{"formula": "Ga2Sr3As4", "sg": "C2/c", "case": "+1.6% biaxial strain in the (100) plane", "xc": "DFT-HSE06", "computed band-gap energy [eV]": 1.35}
{"formula": "Sc4C", "sg": "Cmce", "case": "on the lattice of Sc4O", "xc": "TM", "N(E) within ~0.2 eV of E_F [states/eV per atom]": 1.504}
{"formula": "Cd3Ir2Sc3", "sg": "P-62m", "xc": "DFT-PBEsol", "remark": "without LO-TO splitting", "highest-frequency Γ mode without LO–TO splitting [1/cm]": 269}
{"formula": "AgReF6", "sg": "R-3", "xc": "DFT-r2SCAN", "remark": "doubtful", "volume [A^3/atom]": 14.8}